DFT results

DD-r2SCANH predicts that Cu incorporated on the Ag sublattice (Cu(Ag)) (3-fold site) in Ag₄TeO₄S (P2₁3) (1 in 16) has a calculated widest DOS gap near the Fermi level EF of 1.992 eV and a calculated E_LUMO − E_HOMO of 1.992 eV. HISS predicts that the CuMnBiSe₃(010) surface (P2₁/m) (5.9 Å film) (remark: not the ground state) has a calculated energy gap of 0.6 eV.